First-principles data

Crystal  System  Functional  Remark  Average length of the stretching bonds [Å]
bare Rh(111) surface  band of the antisymmetric Rh-O stretch of O bonded to C and three Rh (mixed with the skeletal bend at Rh bonded to O and 9 Rh; the higher in wavenumber of 2 such; one mode per cell) at the reacting site before the step OMe* + H* → MeOH (earlier: MeOH dissociates at a bond to H), 1.0 nm² per periodic cell  rev-vdW-DF2  -  2.111
AlN(101̄0) surface with each top-layer Al capped by one NH₂ and each top-layer N by one H  band of the antisymmetric Al-N stretch of N bonded to three Al and Hf (3 modes per cell) at the reacting site after the step N-H* + N-Hf(NH2)3* → (N)2Hf(NH2)2* + NH3 (earlier: HfCl4 binds at N-H and loses Cl as HCl, then NH3 replaces the grafted group's Cl with NH2, releasing HCl (three times)), 0.9 nm² per periodic cell  rev-vdW-DF2  the product may have lower forms  1.866